DFT results

Task: estimate the r2SCAN result for Al3NPSb (P3m1, trigonal) (in the Ga3NPSb lattice).
Answer: Drude plasma energy (mean over directions) 2.379 eV, Drude plasma energy (in the basal plane) 2.708 eV, resistivity times mean free path, ρλ (mean over directions) 52.46 10⁻¹⁶ Ω m², resistivity times mean free path, ρλ (in the basal plane) 42.29 10⁻¹⁶ Ω m² and resistivity times mean free path, ρλ (along c) 101.1 10⁻¹⁶ Ω m²

Task: estimate the PBEsol result for AuAgAl2 (P4/mmm).
Answer: Drude plasma energy (mean over directions) 8.030 eV, Drude plasma energy (in the basal plane) 8.961 eV, Drude plasma energy (along c) 5.729 eV, resistivity times mean free path, ρλ (mean over directions) 9.525 10⁻¹⁶ Ω m², resistivity times mean free path, ρλ (in the basal plane) 7.829 10⁻¹⁶ Ω m² and resistivity times mean free path, ρλ (along c) 16.81 10⁻¹⁶ Ω m²

Q: What does r2SCAN give for ScCu5 (F-43m, cubic) (remark: doubtful: two programs disagree under PBEsol)?
A: The Drude plasma energy (mean over directions) is 4.071 eV.

Task: estimate the r2SCAN result for Mo2PtNi (P4/mmm, tetragonal).
Answer: Drude plasma energy (mean over directions) 5.587 eV, Drude plasma energy (in the basal plane) 5.605 eV, Drude plasma energy (along c) 5.551 eV, resistivity times mean free path, ρλ (mean over directions) 8.670 10⁻¹⁶ Ω m², resistivity times mean free path, ρλ (in the basal plane) 8.854 10⁻¹⁶ Ω m² and resistivity times mean free path, ρλ (along c) 8.325 10⁻¹⁶ Ω m²

Task: estimate the PBEsol result for Au2InPd2Sb (P-4m2, tetragonal).
Answer: Drude plasma energy (mean over directions) 4.253 eV, Drude plasma energy (in the basal plane) 4.490 eV, Drude plasma energy (along c) 3.733 eV, resistivity times mean free path, ρλ (mean over directions) 14.51 10⁻¹⁶ Ω m², resistivity times mean free path, ρλ (in the basal plane) 14.04 10⁻¹⁶ Ω m² and resistivity times mean free path, ρλ (along c) 15.54 10⁻¹⁶ Ω m²

Q: What does PBEsol give for SrIn5 (F-43m, cubic)?
A: The Drude plasma energy (mean over directions) is 6.242 eV and the resistivity times mean free path, ρλ (mean over directions) is 10.77 10⁻¹⁶ Ω m².

Q: What does r2SCAN give for LuYInGa (P4mm, tetragonal)?
A: The Drude plasma energy (mean over directions) is 4.441 eV, the Drude plasma energy (in the basal plane) is 4.553 eV, the Drude plasma energy (along c) is 4.208 eV, the resistivity times mean free path, ρλ (mean over directions) is 16.81 10⁻¹⁶ Ω m², the resistivity times mean free path, ρλ (in the basal plane) is 16.26 10⁻¹⁶ Ω m² and the resistivity times mean free path, ρλ (along c) is 18.03 10⁻¹⁶ Ω m².

Q: What does PBEsol give for LuCu2 (Fd-3m, cubic)?
A: The Drude plasma energy (mean over directions) is 5.340 eV, the resistivity times mean free path, ρλ (mean over directions) is 8.280 10⁻¹⁶ Ω m², the Poisson's ratio (Hill average) is 0.362, the longitudinal speed of sound in a polycrystal is 3.770 km/s, the transverse speed of sound in a polycrystal is 1.751 km/s and the elastic Debye temperature is 235.3 K.

Task: estimate the r2SCAN result for HfPdTe4 (P-3m1) (remark: doubtful).
Answer: Drude plasma energy (mean over directions) 1.584 eV, Drude plasma energy (in the basal plane) 1.571 eV and Drude plasma energy (along c) 1.609 eV

Task: estimate the r2SCAN result for Cu3S2 (R32, rhombohedral) (in the Pd3S2 lattice).
Answer: Drude plasma energy (mean over directions) 2.521 eV, Drude plasma energy (in the basal plane) 2.700 eV, Drude plasma energy (along c) 2.116 eV, resistivity times mean free path, ρλ (mean over directions) 13.55 10⁻¹⁶ Ω m², resistivity times mean free path, ρλ (in the basal plane) 11.63 10⁻¹⁶ Ω m² and resistivity times mean free path, ρλ (along c) 20.21 10⁻¹⁶ Ω m²

Task: estimate the PBEsol result for MgLaNiSi2 (I-4m2, tetragonal) (in the MgLaPdSi2 lattice) (remark: doubtful).
Answer: Drude plasma energy (mean over directions) 3.482 eV and Drude plasma energy (in the basal plane) 3.685 eV

Q: What does PBEsol give for LaAl3 (Pm-3m)?
A: The Drude plasma energy (mean over directions) is 5.535 eV, the resistivity times mean free path, ρλ (mean over directions) is 13.43 10⁻¹⁶ Ω m² and the energy relative to the P63/mmc structure is 133.2 meV/atom.

Q: What does PBEsol give for InCuSb (F-43m, cubic) (in the AgCuSb lattice)?
A: The Drude plasma energy (mean over directions) is 7.969 eV and the resistivity times mean free path, ρλ (mean over directions) is 9.294 10⁻¹⁶ Ω m².

Task: estimate the PBEsol result for CuTaGe (I4/mmm, tetragonal) (remark: doubtful).
Answer: Drude plasma energy (mean over directions) 3.165 eV, Drude plasma energy (in the basal plane) 3.284 eV, Drude plasma energy (along c) 2.911 eV and resistivity times mean free path, ρλ (along c) 30.74 10⁻¹⁶ Ω m²

Q: What does PBEsol give for Au2Cu (I4/mcm)?
A: The Drude plasma energy (mean over directions) is 7.631 eV, the Drude plasma energy (in the basal plane) is 7.553 eV, the Drude plasma energy (along c) is 7.784 eV, the resistivity times mean free path, ρλ (mean over directions) is 8.792 10⁻¹⁶ Ω m², the resistivity times mean free path, ρλ (in the basal plane) is 8.950 10⁻¹⁶ Ω m² and the resistivity times mean free path, ρλ (along c) is 8.493 10⁻¹⁶ Ω m².

Q: What does r2SCAN give for Sr2Zn (I4/mmm, tetragonal)?
A: The Drude plasma energy (mean over directions) is 3.865 eV, the Drude plasma energy (in the basal plane) is 3.865 eV, the Drude plasma energy (along c) is 3.866 eV, the resistivity times mean free path, ρλ (mean over directions) is 19.07 10⁻¹⁶ Ω m², the resistivity times mean free path, ρλ (in the basal plane) is 18.24 10⁻¹⁶ Ω m² and the resistivity times mean free path, ρλ (along c) is 20.98 10⁻¹⁶ Ω m².

Task: estimate the r2SCAN result for HfPd (Pmma) (remark: doubtful).
Answer: Drude plasma energy (mean over directions) 4.785 eV and resistivity times mean free path, ρλ (mean over directions) 11.09 10⁻¹⁶ Ω m²

Task: estimate the r2SCAN result for TiTa3Si2 (Fmm2, orthorhombic) (remark: doubtful).
Answer: Drude plasma energy (mean over directions) 3.776 eV

Q: What does r2SCAN give for WGeSi (C2/m, monoclinic) (remark: doubtful)?
A: The Drude plasma energy (mean over directions) is 2.670 eV.

Task: estimate the PBEsol result for La2Cu2GeSn (P-6m2, hexagonal) (remark: doubtful).
Answer: Drude plasma energy (mean over directions) 2.310 eV, Drude plasma energy (along c) 1.259 eV, resistivity times mean free path, ρλ (mean over directions) 43.62 10⁻¹⁶ Ω m² and resistivity times mean free path, ρλ (along c) 94.84 10⁻¹⁶ Ω m²

Task: estimate the PBEsol result for Ag2AlSn (P4/mmm, tetragonal).
Answer: Drude plasma energy (mean over directions) 8.442 eV, Drude plasma energy (in the basal plane) 8.653 eV, Drude plasma energy (along c) 8.005 eV, resistivity times mean free path, ρλ (mean over directions) 8.917 10⁻¹⁶ Ω m², resistivity times mean free path, ρλ (in the basal plane) 8.292 10⁻¹⁶ Ω m² and resistivity times mean free path, ρλ (along c) 10.50 10⁻¹⁶ Ω m²

Task: estimate the r2SCAN result for LaRuGe2 (R-3m, rhombohedral) (remark: doubtful).
Answer: Drude plasma energy (mean over directions) 4.180 eV, Drude plasma energy (in the basal plane) 4.734 eV and Drude plasma energy (along c) 2.756 eV

Task: estimate the r2SCAN result for Y3Ir2Zn (P4/mmm) (on the lattice of Y3Ir2Au).
Answer: Drude plasma energy (mean over directions) 4.237 eV, Drude plasma energy (in the basal plane) 4.544 eV, Drude plasma energy (along c) 3.543 eV, resistivity times mean free path, ρλ (mean over directions) 15.09 10⁻¹⁶ Ω m², resistivity times mean free path, ρλ (in the basal plane) 13.14 10⁻¹⁶ Ω m² and resistivity times mean free path, ρλ (along c) 21.46 10⁻¹⁶ Ω m²

Task: estimate the PBEsol result for HfIrCu4 (F-43m).
Answer: Drude plasma energy (mean over directions) 3.578 eV, resistivity times mean free path, ρλ (mean over directions) 11.12 10⁻¹⁶ Ω m², Poisson's ratio (Hill average) 0.335, longitudinal speed of sound in a polycrystal 4.780 km/s, transverse speed of sound in a polycrystal 2.384 km/s and elastic Debye temperature 339.6 K